First-principles data

We ran DFT (LDA) on a (100)-oriented Al2 As2 In1 Sb1 surface (Imm2, #44) (10.5 Å film) and found that its electron affinity is 4.46 eV.

We ran HSE06@PBE on a (001)-oriented Ge2 Si3 surface (C2/m, #12) (16.0 Å film, hydrogen-capped) and found that its electron affinity is 3.48 eV.

When a (11-20)-oriented w-boron nitride surface (P6<sub>3</sub>mc, #186) (6.4 Å film) is calculated with DFT-PBE, the electron affinity is 2.85 eV. Experiment gives BN (cubic, F-43m) an electron affinity of -0.3 eV.

We ran PBE0@PBE on the (0001) surface of β-Si3N4 (P63/m) (4.4 Å film) and found that its electron affinity is 3.79 eV. Experimentally, Si3N4 (amorphous) has an electron affinity of 2.1 eV.